## GeSi4C5 in I-4, on the lattice of SnSi4C5
DFT (PBEsol) results
εs: 10.9

## cubic K2NbS6Ta in Fm-3m, No. 225
SevenNet-0 (machine-learned potential) results
G_Hill: 33.41 GPa
Young's modulus E in the Hill approximation: 85.97 GPa
total energy with respect to the Pmm2 structure: 94.82 meV atom⁻¹